CrPSe₄ [C2/m, #12] was studied in r2SCAN+rVV10, where its Bader volume averaged over Cr sites equals 10.8 Å³, its Bader volume averaged over P sites equals 14.7 Å³ and its Bader volume averaged over Se sites equals 28.8 Å³. Within r2SCAN, ReHfSi [P-62m, #189] is found to have a Bader volume averaged over Hf sites of 12.4 Å³, a Bader volume averaged over Re sites of 19.7 Å³ and a Bader volume averaged over Si sites of 14.9 Å³. Within r2SCAN, Cu₁₂Ca [I4/mmm, #139] is found to have a Bader volume averaged over Ca sites of 12.6 Å³ and a Bader volume averaged over Cu sites of 13.0 Å³. AuFe₂Hf₃ [P4/mmm, #123] was studied in r2SCAN, where its Bader volume averaged over Hf sites equals 14.5 Å³, its Bader volume averaged over Fe sites equals 17.6 Å³ and its Bader volume averaged over Au sites equals 23.8 Å³. Within r2SCAN, Y₈CAs₄S₃ [R-3m, #166] is found to have a Bader volume averaged over Y sites of 15.2 Å³, a Bader volume averaged over C sites of 24.1 Å³, a Bader volume averaged over As sites of 32.1 Å³ and a Bader volume averaged over S sites of 27.8 Å³. Nb₂TaAs [I-4, #82] was studied in r2SCAN, where its Bader volume averaged over Ta sites equals 17.6 Å³, its Bader volume averaged over Nb sites equals 16.2 Å³ and its Bader volume averaged over As sites equals 19.1 Å³. AlAg₂Ba₆ [Immm, #71] was studied in r2SCAN, where its Bader volume averaged over Ba sites equals 39.7 Å³, its Bader volume averaged over Ag sites equals 43.0 Å³ and its Bader volume averaged over Al sites equals 62.4 Å³. Pt₃Sc [P6₃/mmc, #194] was studied in r2SCAN, where its Bader volume averaged over Sc sites equals 9.2 Å³ and its Bader volume averaged over Pt sites equals 18.0 Å³. Ba2SrS3 [Immm] was studied in r2SCAN+rVV10, where its Bader volume averaged over Ba sites equals 27.1 Å³, its Bader volume averaged over Sr sites equals 19.9 Å³ and its Bader volume averaged over S sites equals 37.0 Å³. Within r2SCAN+rVV10, AgCs₂Br₃Cl [Amm2, #38] is found to have a Bader volume averaged over Cs sites of 37.8 Å³, a Bader volume averaged over Ag sites of 25.0 Å³, a Bader volume averaged over Br sites of 40.5 Å³ and a Bader volume averaged over Cl sites of 33.8 Å³. Co₃Ca₂As₄ [P-4m2, #115] was studied in r2SCAN, where its Bader volume averaged over Ca sites equals 13.2 Å³, its Bader volume averaged over Co sites equals 13.4 Å³ and its Bader volume averaged over As sites equals 22.6 Å³. Within r2SCAN, α-FeP₄ is found to have a Bader volume averaged over Fe sites of 10.2 Å³ and a Bader volume averaged over P sites of 15.4 Å³. C₁₁H₉FN₂O₂ [P-1, #2] was studied in r2SCAN+rVV10, where its Bader volume averaged over C sites equals 9.4 Å³, its Bader volume averaged over H sites equals 5.7 Å³, its Bader volume averaged over O sites equals 17.4 Å³, its Bader volume averaged over N sites equals 12.0 Å³ and its Bader volume averaged over F sites equals 15.7 Å³. Within r2SCAN+rVV10, La₆AsTe₃S₂ [C2/m, #12] is found to have a Bader volume averaged over La sites of 23.9 Å³, a Bader volume averaged over As sites of 34.3 Å³, a Bader volume averaged over Te sites of 41.7 Å³ and a Bader volume averaged over S sites of 29.1 Å³. Within r2SCAN+U, Fr₃CeP₂O₈ [P-3m1, #164] is found to have a Bader volume averaged over Fr sites of 36.8 Å³, a Bader volume averaged over Ce sites of 18.4 Å³, a Bader volume averaged over P sites of 2.8 Å³ and a Bader volume averaged over O sites of 17.1 Å³. Within r2SCAN, Cu₄Hf₂YSi₄ [Immm, #71] is found to have a Bader volume averaged over Y sites of 14.6 Å³, a Bader volume averaged over Hf sites of 13.9 Å³, a Bader volume averaged over Cu sites of 13.5 Å³ and a Bader volume averaged over Si sites of 17.7 Å³. Within r2SCAN+U, PuCuRbCl₅ [C2/c, #15] is found to have a Bader volume averaged over Rb sites of 29.4 Å³, a Bader volume averaged over Cu sites of 15.4 Å³, a Bader volume averaged over Pu sites of 20.7 Å³ and a Bader volume averaged over Cl sites of 34.4 Å³. ZnCoGe [P4/nmm, #129] was studied in r2SCAN, where its Bader volume averaged over Co sites equals 11.6 Å³, its Bader volume averaged over Zn sites equals 12.8 Å³ and its Bader volume averaged over Ge sites equals 16.8 Å³. Within r2SCAN, Zn₄PtSc₅ [P4/mmm, #123] is found to have a Bader volume averaged over Sc sites of 11.8 Å³, a Bader volume averaged over Pt sites of 27.2 Å³ and a Bader volume averaged over Zn sites of 24.2 Å³. Within r2SCAN+rVV10, PbIn4S7 [Pmn21] is found to have a Bader volume averaged over Pb sites of 32.2 Å³, a Bader volume averaged over In sites of 18.3 Å³ and a Bader volume averaged over S sites of 31.2 Å³. Within r2SCAN, RuLi₄H₆ [R-3c, #167] is found to have a Bader volume averaged over Li sites of 3.6 Å³, a Bader volume averaged over Ru sites of 18.6 Å³ and a Bader volume averaged over H sites of 10.1 Å³. KFeP [P4/nmm] was studied in r2SCAN+rVV10, where its Bader volume averaged over K sites equals 37.2 Å³, its Bader volume averaged over Fe sites equals 12.2 Å³ and its Bader volume averaged over P sites equals 29.1 Å³. Within r2SCAN, Y₈GeSi₃Se₄ [R-3m, #166] is found to have a Bader volume averaged over Y sites of 16.1 Å³, a Bader volume averaged over Ge sites of 34.3 Å³, a Bader volume averaged over Si sites of 34.3 Å³ and a Bader volume averaged over Se sites of 33.3 Å³. Within r2SCAN, AuPd₉Te₂ [P4/mmm, #123] is found to have a Bader volume averaged over Pd sites of 15.6 Å³, a Bader volume averaged over Au sites of 17.8 Å³ and a Bader volume averaged over Te sites of 18.6 Å³.